Simulation summary

1. InGa4P4Sb in Imm2: r2SCAN meta-GGA (remark: doubtful) average electron effective mass 0.09 m_0
2. Mg2N3Nb in Cmce: r2SCAN meta-GGA average electron effective mass 0.82 m_0
3. K5AgO2Se in P4/mmm, on the lattice of K5AgO2Po: AK13 average electron effective mass 1.33 m_0
4. Ge2Mg2O8Sn in C2/m: r2SCAN meta-GGA average electron effective mass 0.33 m_0
5. AgGaSe2 (silver gallium selenide) in P42/m: DFT (PBEsol) average electron effective mass 0.84 m_0
6. HI2Sc in R3m: HSE03 average electron effective mass 0.98 m_0
7. Au4InGaAl2S8 in Amm2: TASK average electron effective mass 0.21 m_0
8. CoGa2SSe3 in P1: r2SCAN meta-GGA (remark: not the ground state; doubtful) average electron effective mass 1.73 m_0
9. Ba3O2P2Se6 in P-3m1: r2SCAN meta-GGA average electron effective mass 0.41 m_0
10. BeHg2ZnTe4 in P-4m2: DFT (PBEsol) average electron effective mass 0.04 m_0
11. Al4CdP4S in R3m: r2SCAN meta-GGA average electron effective mass 0.35 m_0
12. BiCl6CsGe in P312: HSE06 hybrid DFT average electron effective mass 0.82 m_0
13. vacancy-ordered double perovskite Br6Rb2Se, uniaxial [111] strain of -1.2%: LAK (remark: doubtful) average electron effective mass 0.41 m_0
14. HfZr3Se12 in Cm, +3% uniaxial strain along [010], other dimensions held: rVV10 average electron effective mass 0.33 m_0
15. AgSe2Y in P-421m: TASK average electron effective mass 0.41 m_0
16. Sr3Bi2S4Te2 in R-3m: r²SCAN+D3(BJ) average electron effective mass 0.22 m_0
17. SrZrBiSbO8 in Cm: r2SCAN meta-GGA average electron effective mass 0.34 m_0
18. As3CsMg2Zn2 in Pmmm: DFT (PBEsol) average electron effective mass 0.13 m_0
19. YAlTa2O8 in I-4: r2SCAN meta-GGA average electron effective mass 1.33 m_0
20. ZrGeO4 (zirconium germanate) in I41/a: DFT (PBEsol) average electron effective mass 0.86 m_0
21. Cl2IKLi2 in I-42m: AM05 average electron effective mass 0.41 m_0
22. C4H3Cl2NS in P21/c, pressure: 6 GPa: TASK average electron effective mass 1.35 m_0
23. Al2Ge2H12N2 in P21/c: HSE06 hybrid DFT average electron effective mass 0.85 m_0
24. MgWN2 in P63/mmc: mBJ average electron effective mass 0.49 m_0